Calculated properties

Compound, Space group, Functional, Remark, Formation enthalpy [eV atom⁻¹]
Ti6InSb2, P-62m, BLYP, doubtful: it includes the strain energy of another functional's geometry, -0.16
ZrTiPtS6, P3m1, DFT-LDA, doubtful: it includes the strain energy of another functional's geometry, -1.21
BeCdPb2Bi4, I-4, PET-OMat-S (machine-learned potential), -, 0.22
Mg3PtSi3Ge2, P-62m, hybrid DFT (HSE06), -, -0.18
SrAuSi3, I4mm, SOGGA, -, -0.48
Ti2Ta2C3, C2/m, DFT (PBEsol), -, -0.86
Cs2P2S5O, Imm2, r2SCAN+D3(BJ), doubtful: it includes the strain energy of another functional's geometry, -1.13
CaB2C2, Pnnm, DFT-LDA, doubtful: it includes the strain energy of another functional's geometry, -0.25